First-principles data

crystal & space group & case & functional & result \\
\hline
Au9LaZn3 & P-1, #2 & neutral vacant Zn site (6-fold site), periodic cell with 26 atoms & SOGGA & near-Fermi-level density of states (DOS, window half-width ≈ 0.4 eV) 0.343 states/eV per atom \\
S5SeSn3 & P31m, #157 & 2D sheet, number of layers: 1 & r²SCAN+D3(BJ) & cleavage energy 0.28 J m⁻² \\